First-principles data

Calculations on an ordered monolayer of the amine C8H19N (R-NH2 → RNH2*, R = octyl) on bare Nb(110) with optB88-vdW on rev-vdW-DF2 geometries (remark: not checked against measurements; a small difference, which magnifies errors) yield a differential reaction energy per molecule from 3.72 to 4.34 molecules/nm² (negative = favorable) of -1.4 eV and a differential reaction energy per molecule from 4.34 to 5.21 molecules/nm² (negative = favorable) of -1.5 eV. Calculations on a surface Y atom (bonded to 6 O, and to O of the adsorbate; 1.5 Å below the adsorbate-free surface's top heavy atom; one of 2 alike) beside reacted HCOOH (split into CHO2 (on Y) and H (on O)) on hydroxylated cubic bixbyite Y2O3(111) (3.1 bridging OH/nm²) (θ = 0.52 nm⁻²) with r²SCAN+rVV10 (remark: other products may be lower) yield a minimum Y–O bond length of 2.22 Å, a d_max(Y–O) of 2.90 Å and an interatomic distance of the Y-O bond (substrate to adsorbate) of 2.74 Å. With HSE06 ΔSCF on r²SCAN+rVV10 geometries, we obtain for a Cl atom (bonded to Si of the surface) of reacted ZrCl4 (split into Cl3Zr (on Si) and Cl (on Si)) on clean silicon (111) surface with its 2×2 adatom–rest-atom reconstruction (θ = 0.65 nm⁻²) (remark: not checked against measurements; the real surface's full reconstruction is left out; other products may be lower) a Cl 2p3/2 core-electron binding energy shift (ΔCEBE) relative to Cl bound to Zr in an isolated ZrCl4 molecule of -2.18 eV. With r²SCAN+rVV10//rev-vdW-DF2, we obtain for the dissociation of adsorbed Si2H6 into 2 adsorbed SiH3 on Mo(110) at a Cp precoverage of 2.3 nm⁻² (supercell area of 1.75 nm²) (remark: the same calculation in rev-vdW-DF2 missed its lab check on clean surfaces' barriers; the path may rise further; only an estimate, as no saddle converged; the top lies below the separated reactants or products) an activation energy of the reverse reaction from the separately adsorbed products of 4.64 eV. With r²SCAN ΔSCF on r²SCAN+rVV10 geometries, we obtain for a C atom (in a molecule with no bond to the surface; bonded to 2 H, N and C; one of 2 alike) of intact adsorbed SiH3(NEt2) on (101)-oriented α-cristobalite SiO2 with a single-silanol surface concentration of 4.9 × 10¹⁴ cm⁻² (θ = 0.61 nm⁻²) (remark: not checked against measurements) a core-level C 1s binding-energy shift (relative to C bonded to 2 H, N and C in gaseous SiH3(NEt2)) of -0.24 eV, an initial-state part of the C 1s shift (relative to C bonded to 2 H, N and C in gaseous SiH3(NEt2)) of 0.54 eV and a final-state (screening) part of the C 1s shift (relative to C bonded to 2 H, N and C in gaseous SiH3(NEt2)) of -0.78 eV. With r²SCAN+rVV10, we obtain for the reaction Na-O + HF → Na-F + H-O of one molecule with one Na-O bond in Na2Si2O5 glass (at a representative 2.23 Å Na–O bond, with the attacked Na coordinated by 5 O, and the leaving O by 1 Si and 3 Na at 97°, 97° and 134° to that bond) (remark: this method missed its lab check on reaction energies; a learned potential made the glass; other bonds change too; the search is unsure in glasses with a metal; the molecule falls apart with no barrier; the attacked bond doesn't fully break) a reaction energy relative to the gas-phase molecule and the pristine glass (negative = exothermic) of -1.01 eV. Calculations on Zn on Cu's site next to a vacancy of O in Cu2O in Pn-3m (charge -1, atom: O with 3 Cu at 1.84 to 1.86 Å and 1 Zn at 2.01 Å, 2.0 Å from the defect) with r2SCAN meta-GGA yield a net Bader charge on O in the ground state of -1.13 e and an O Bader charge variation ΔQ with respect to the perfect lattice of -0.03 e. Calculations on vacancy-mediated Ga diffusion in cubic RhAl (rhodium aluminide) in Pm-3m (Al-site substitutional–vacancy pair, vacancy also on the Al site) with RPBE on r²SCAN geometries (remark: the same calculation in r2SCAN missed its lab check) yield a diffusion activation energy at constant vacancy concentration of 1.84 eV. With r2SCAN meta-GGA, we obtain for a Ga atom (bonded to 4 O; 2.47 Å from the defect) at interstitial H (charge -1; as a hydroxyl; nearest metals Ga at 2.5 Å, Ga at 2.7 Å, In at 2.7 Å, In at 2.7 Å and Zn at 2.8 Å) in amorphous oxide with a metal composition of In:Ga:Zn = 1:4:1 (remark: such values missed their lab check; a learned potential made the glass; metals trap two of the electrons, and in HSE06 such forms are almost never as stable as charge +1; includes a lasting rearrangement of the glass) a ⁷¹Ga quadrupole coupling constant (C_Q) of 10.7 MHz and an asymmetry ηQ of the quadrupole coupling tensor of 0.55. With r2SCAN meta-GGA, we obtain for a Zn atom (bonded to 4 O and 1 H; to 5 O without the defect; 1.85 Å from the defect) at interstitial H (charge -1; as H on metal; nearest metals In at 1.8 Å, Zn at 1.9 Å, Ga at 2.3 Å, In at 2.6 Å and In at 3.5 Å) in amorphous In-Ga-Zn oxide (In:Ga:Zn = 2:3:1) (remark: such values missed their lab check; a learned potential made the glass; usually not the lowest form at this charge; includes a lasting rearrangement of the glass) a nuclear quadrupole coupling constant C_Q of ⁶⁷Zn of -18.6 MHz and an asymmetry ηQ of the quadrupole coupling tensor of 0.26. Calculations on P on the In sublattice near the interface of an In0.5Ga0.5As film pseudomorphic to InP(001) (1.0 angstroms inside the InP from interface 1, at a site with 2 As and 2 P bonds) with HISS (remark: one site in one model; the same calculation in HSE06 missed its lab check) yield a +2/+1 trap level above the In0.5Ga0.5As valence band edge of 0.57 eV and a +1/0 trap level above the In0.5Ga0.5As valence band edge of 0.76 eV. Calculations on the gas-phase protolysis Ru(Me-amd)2(CO)2 + CH3OH → Ru(Me-amd)(CH3O)(CO)2 + HMe-amd (HMe-amd: N,N'-dimethylacetamidine, Me-amd: N,N'-dimethylacetamidinate) with PW6B95-D3(BJ)//ωB97X-D3(BJ) (remark: the same calculation in ωB97M-V missed its lab check on activation energies; the saddle lies below the separated products) yield an enthalpy of the singlet transition state relative to the separated reactants at 298 K of 34.3 kJ/mol. With LAK on r²SCAN geometries, we obtain for a Zn atom (bonded to 6 O; 3.24 Å from the defect) at an O vacancy holding one H (charge +1; as H on metal; the missing O was bonded to 1 In and 2 Ga; nearest metals Ga at 1.7 Å, Ga at 2.2 Å, In at 2.3 Å, In at 3.0 Å and Zn at 3.4 Å) in amorphous oxide with a metal composition of In:Ga:Zn = 2:1:1 (remark: such values missed their lab check; a learned potential made the glass) a nuclear quadrupole coupling constant C_Q of ⁶⁷Zn of 9.1 MHz. With HSE06 hybrid DFT, we obtain for Ga-site Cu neighboring an As-on-Ga antisite in zinc-blende gallium arsenide (ground-state configuration in each charge state) a shift of the defect formation energy on -1.5% hydrostatic volume change, q = +1, Fermi level pinned at the valence band maximum of -8 meV, a shift of the defect formation energy on +1.5% hydrostatic volume change, q = +1, Fermi level pinned at the valence band maximum of 6 meV, a strain-induced change in formation energy of the defect in charge state +1 with the Fermi level at the valence band maximum, most favourable orientation, (001) biaxial strain of -2% of -15 meV, a change in defect formation energy at -1% strain under uniaxial stress along [110] for charge state +1, most favorable orientation, Fermi level at the VBM of 3 meV and a change in defect formation energy at +1% strain under uniaxial stress along [110] for charge state +1, most favorable orientation, Fermi level at the VBM of 18 meV. With HISS, we obtain for Al-site Os in wurtzite aluminum nitride (net magnetization 3 μB (q = -2), 2 μB (q = -3)) (remark: such values missed their lab check) a relaxation energy in charge state -2, from the equilibrium geometry of charge state -3 of 1.00 eV, a Huang–Rhys S of the final charge state -2 after a vertical transition at the geometry of charge state -3 of 43, an effective vibrational quantum ħΩ at charge -2 along the generalized coordinate Q between charge states -2 and -3 of 19 meV, a relaxation energy in charge state -3, from the equilibrium geometry of charge state -2 of 1.03 eV, a Huang–Rhys S of the final charge state -3 after a vertical transition at the geometry of charge state -2 of 37 and an effective vibrational quantum ħΩ at charge -3 along the generalized coordinate Q between charge states -2 and -3 of 23 meV. Calculations on an interstitial H atom neighboring Hf-site Ti in HfZrO4 (HZO) in Pc (polar orthorhombic phase, Hf and Zr in alternate (001) planes, charge -3, C1 symmetry, atom: the defect's H, with 1 Zr, 1 Hf and 5 O as neighbours) with r2SCAN meta-GGA yield an Einstein frequency along the stiffest axis (all other atoms fixed) of 1533 cm⁻¹, a single-atom vibrational frequency along the axis of intermediate stiffness with all other atoms frozen of 1356 cm⁻¹ and a lowest vibrational wavenumber from the single-atom partial Hessian (all other atoms frozen) of 1027 cm⁻¹. With r2SCAN meta-GGA, we obtain for an In atom (bonded to 5 O; to 7 O without the defect; 2.84 Å from the defect) at interstitial H (charge -1; as H on metal; nearest metals In at 1.9 Å, In at 2.1 Å, Ga at 2.3 Å, Ga at 2.6 Å and In at 2.8 Å) in amorphous oxide with a metal composition of In:Ga:Zn = 10:1:1 (remark: such values missed their lab check, which had only other elements; a learned potential made the glass; usually not the lowest form at this charge) a nuclear quadrupole interaction constant C_Q(¹¹⁵In) of 210 MHz and an asymmetry ηQ of the quadrupole coupling tensor of 0.51. With PBEsol on r²SCAN geometries, we obtain for an extra Ir atom in organosilicate glass (SiCOH) with CH2 as a quarter of its bridges (mean over cells' lowest sites) (remark: not checked against measurements; the glass is a bond-switching model; inside a band) a transition level (3+/1+) above Ev of -0.92 eV. Calculations on boron substituting for silicon with added hydrogen close to the interface between Si4O5N2 and Si(001) (1.1 Å on the silicon side of interface no. 1) with HSE06 hybrid DFT (remark: one site in one model) yield a net spin polarization N↑ − N↓ in charge state +1 of 1 μB and a largest Hirshfeld atomic magnetic moment, on Si, in charge state +1 of 0.52 μB. Calculations on the first intermediate in the aqueous cleavage of the Si-H bond of SiH2(GeH3)-H (a cluster model of SiGe) by OH⁻ with N(CH3)4⁺ (3 further explicit waters, etchant at 1 mol/L, its parts already together, associative path; at this point: adduct) with B3LYP-D4/C-PCM yield a distance between the central Si and the leaving H of 1.482 Å, a new Si–O bond length of 1.767 Å and an angle between the newly bound group and the leaving group at the reaction center of 100 deg. Calculations on the Zn vacancy neighboring Zn-site In in wurtzite zinc oxide in P63mc (net magnetization 2 μB (q = +1), 1 μB (q = 0)) with DD-r²SCAN (remark: such values missed their lab check) yield an emission bandwidth at 0 K for electron capture by a center of charge +1 of 0.45 eV. Calculations on an O atom (bonded to 2 In and 2 Zn; 3.50 Å from the defect) at an O vacancy (charge +2; the missing O was bonded to 1 In, 1 Ga and 2 Zn; nearest metals Zn at 1.9 Å, Ga at 2.0 Å, Zn at 2.4 Å, In at 2.5 Å and Ga at 3.2 Å) in InGaZnO4 in the amorphous phase with r2SCAN meta-GGA (remark: not checked against measurements; a learned potential made the glass; without the cell's charged background, about 0.2 eV higher per unit of positive charge; with the core hole its sign may differ) yield an initial-state O 1s binding energy relative to the average for oxygen in the defect-free film of -0.51 eV and a ΔEB(O 1s, initial state) with respect to the same site in the defect-free cell of -0.23 eV. With LAK with a full core hole on r²SCAN geometries, we obtain for an O atom (neighbours Ga at 1.81 Å (which has 4 O), Zn at 1.88 Å (4 O), Zn at 2.06 Å (5 O)) in amorphous Ga-Zn mixed oxide with a molar Ga-to-Zn ratio of 1:2 (defect-free, quenched sample 6, rearranged to a lower-energy structure, broadened by 1 eV, energy axis aligned to the experimental ZnO peak) (remark: not checked against measurements; a learned potential made the glass) an O K-edge absorption cross section at the 1st of 4 peaks of 1.04 Mb, a σ_peak (O K-edge, 2nd of 4 peaks) of 0.73 Mb, a peak absorption cross section σ_peak at the oxygen K edge (3rd peak out of 4) of 0.57 Mb and an O K-edge NEXAFS peak height (absolute cross section, 4th of 4 peaks) of 0.45 Mb. With r2SCAN meta-GGA, we obtain for Hf-site Sr neighboring Hf-site Sr in orthorhombic HfO2 (hafnium oxide) in Pca21 (ground-state configuration in each charge state) (remark: not checked against measurements) an acceptor level (0/1−) above Ev of 0.30 eV, a ∂(ε(0/-1) − E_VBM)/∂P of 4 meV/GPa and a linear pressure coefficient of E_CBM − ε(0/-1) of 7 meV/GPa.